Calculations on a Zr atom occupying a Si lattice site in 3C-silicon carbide (neutral charge state, defect density 1×10²⁰ cm⁻³) with PBEsol (partly with r2SCAN force constants) + T-matrix and Boltzmann transport (remark: the same calculation in r2SCAN missed its lab check; from a small supercell, whose images affect the defect strongly) yield a mean phonon-defect scattering rate τ⁻¹ at 2 THz from the mass perturbation VM alone of 0.47 ns⁻¹, a mean phonon-defect scattering rate τ⁻¹ at 3 THz from the mass perturbation VM alone of 3.4 ns⁻¹, a mean phonon-defect scattering rate τ⁻¹ at 4 THz from the mass perturbation VM alone of 20 ns⁻¹, a mean phonon-defect scattering rate τ⁻¹ at 6 THz from the mass perturbation VM alone of 280 ns⁻¹, a mean phonon-defect scattering rate τ⁻¹ at 8 THz from the mass perturbation VM alone of 84 ns⁻¹ and a mean phonon-defect scattering rate τ⁻¹ at 12 THz from the mass perturbation VM alone of 56 ns⁻¹.
With HSE06 (partly with r2SCAN force constants) + T-matrix and Boltzmann transport, we obtain for a Ga atom occupying an Al lattice site in sapphire (aluminum oxide) (1×10²⁰ cm⁻³ defects in the -2 charge state, Ga displaced from the lattice site on relaxation, without phonon–carrier scattering) (remark: the same calculation in r2SCAN missed its lab check on dopants that give free carriers) a mean phonon-defect scattering rate τ⁻¹ at 2 THz from the mass perturbation VM alone of 0.21 ns⁻¹, a mean phonon-defect scattering rate τ⁻¹ at 3 THz from the mass perturbation VM alone of 1.4 ns⁻¹, a mean phonon-defect scattering rate τ⁻¹ at 4 THz from the mass perturbation VM alone of 7.1 ns⁻¹, a mean phonon-defect scattering rate τ⁻¹ at 6 THz from the mass perturbation VM alone of 130 ns⁻¹, a mean phonon-defect scattering rate τ⁻¹ at 8 THz from the mass perturbation VM alone of 83 ns⁻¹ and a mean phonon-defect scattering rate τ⁻¹ at 12 THz from the mass perturbation VM alone of 37 ns⁻¹.
With r2SCAN + T-matrix and Boltzmann transport, we obtain for a W atom occupying a Ga lattice site in GaAs (gallium arsenide) (q = +1, S = 2/2, without phonon–carrier scattering, n_def = 1×10²⁰ cm⁻³) (remark: this method missed its lab check on dopants that give free carriers; leaves out scattering by the defect's spin or reorientation) a mean phonon-defect scattering rate τ⁻¹ at 0.5 THz from the mass perturbation VM alone of 0.032 ns⁻¹, a mean phonon-defect scattering rate τ⁻¹ at 1 THz from the mass perturbation VM alone of 0.85 ns⁻¹, a mean phonon-defect scattering rate τ⁻¹ at 1.5 THz from the mass perturbation VM alone of 16 ns⁻¹, a mean phonon-defect scattering rate τ⁻¹ at 2 THz from the mass perturbation VM alone of 61 ns⁻¹, a mean phonon-defect scattering rate τ⁻¹ at 3 THz from the mass perturbation VM alone of 23 ns⁻¹ and a mean phonon-defect scattering rate τ⁻¹ at 4 THz from the mass perturbation VM alone of 7.9 ns⁻¹.
Calculations on Co on Ga's site in zinc-blende GaP (F-43m) (charge -1, 3 unpaired electrons, no free-carrier scattering, 1e20 defects/cm³) with HSE06 (partly with r2SCAN force constants) + T-matrix and Boltzmann transport (remark: the same calculation in r2SCAN missed its lab check on dopants that give free carriers; leaves out scattering by the defect's spin or reorientation; the change in the bonds probably reaches beyond the atoms calculated) yield a mean phonon-defect scattering rate τ⁻¹ at 0.5 THz from the mass perturbation VM alone of 0.00021 ns⁻¹, a mean phonon-defect scattering rate τ⁻¹ at 1 THz from the mass perturbation VM alone of 0.0038 ns⁻¹, a mean phonon-defect scattering rate τ⁻¹ at 1.5 THz from the mass perturbation VM alone of 0.023 ns⁻¹, a mean phonon-defect scattering rate τ⁻¹ at 2 THz from the mass perturbation VM alone of 0.10 ns⁻¹ and a mean phonon-defect scattering rate τ⁻¹ at 3 THz from the mass perturbation VM alone of 1.6 ns⁻¹.
With HSE06 (partly with r2SCAN force constants) + T-matrix and Boltzmann transport, we obtain for a Mg atom occupying a B lattice site in zinc-blende boron arsenide ([defect] = 1×10²⁰ cm⁻³, q = -1, ignoring scattering from mobile carriers) (remark: the same calculation in r2SCAN missed its lab check on dopants that give free carriers) a mean phonon-defect scattering rate τ⁻¹ at 1.5 THz from the mass perturbation VM alone of 0.0071 ns⁻¹, a mean phonon-defect scattering rate τ⁻¹ at 2 THz from the mass perturbation VM alone of 0.024 ns⁻¹, a mean phonon-defect scattering rate τ⁻¹ at 3 THz from the mass perturbation VM alone of 0.15 ns⁻¹, a mean phonon-defect scattering rate τ⁻¹ at 4 THz from the mass perturbation VM alone of 0.75 ns⁻¹, a mean phonon-defect scattering rate τ⁻¹ at 6 THz from the mass perturbation VM alone of 2.0 ns⁻¹ and a mean phonon-defect scattering rate τ⁻¹ at 8 THz from the mass perturbation VM alone of 0.52 ns⁻¹.
With HSE06 (partly with r2SCAN force constants) + T-matrix and Boltzmann transport, we obtain for a C atom occupying an Al lattice site in AlN (aluminum nitride) (neutral charge state, spin S = 1/2, off-site relaxation of carbon, concentration 1x10^20 cm^-3) (remark: the same calculation in r2SCAN missed its lab check; leaves out scattering by the defect's spin or reorientation) a mean phonon-defect scattering rate τ⁻¹ at 2 THz from the mass perturbation VM alone of 0.034 ns⁻¹, a mean phonon-defect scattering rate τ⁻¹ at 3 THz from the mass perturbation VM alone of 0.17 ns⁻¹, a mean phonon-defect scattering rate τ⁻¹ at 4 THz from the mass perturbation VM alone of 0.52 ns⁻¹, a mean phonon-defect scattering rate τ⁻¹ at 6 THz from the mass perturbation VM alone of 2.7 ns⁻¹, a mean phonon-defect scattering rate τ⁻¹ at 8 THz from the mass perturbation VM alone of 16 ns⁻¹ and a mean phonon-defect scattering rate τ⁻¹ at 12 THz from the mass perturbation VM alone of 57 ns⁻¹.
Calculations on a Ti atom occupying a B lattice site in c-boron nitride ([defect] = 1×10²⁰ cm⁻³, q = +1, ignoring scattering from mobile carriers) with HSE06 (partly with r2SCAN force constants) + T-matrix and Boltzmann transport (remark: the same calculation in r2SCAN missed its lab check on dopants that give free carriers; from a small supercell, whose images affect the defect strongly) yield a mean phonon-defect scattering rate τ⁻¹ at 3 THz from the mass perturbation VM alone of 0.21 ns⁻¹, a mean phonon-defect scattering rate τ⁻¹ at 4 THz from the mass perturbation VM alone of 0.78 ns⁻¹, a mean phonon-defect scattering rate τ⁻¹ at 6 THz from the mass perturbation VM alone of 6.2 ns⁻¹, a mean phonon-defect scattering rate τ⁻¹ at 8 THz from the mass perturbation VM alone of 45 ns⁻¹, a mean phonon-defect scattering rate τ⁻¹ at 12 THz from the mass perturbation VM alone of 220 ns⁻¹ and a mean phonon-defect scattering rate τ⁻¹ at 16 THz from the mass perturbation VM alone of 75 ns⁻¹.
With PBEsol (partly with r2SCAN force constants) + T-matrix and Boltzmann transport, we obtain for an As atom occupying a Zn lattice site in ZnO (zinc oxide) ([defect] = 1×10²⁰ cm⁻³, q = +3, ignoring scattering from mobile carriers) (remark: the same calculation in r2SCAN missed its lab check on dopants that give free carriers; the longest shear waves are probably too slow) a mean phonon-defect scattering rate τ⁻¹ at 0.5 THz from the mass perturbation VM alone of 0.00027 ns⁻¹ and a mean phonon-defect scattering rate τ⁻¹ at 1 THz from the mass perturbation VM alone of 0.0043 ns⁻¹.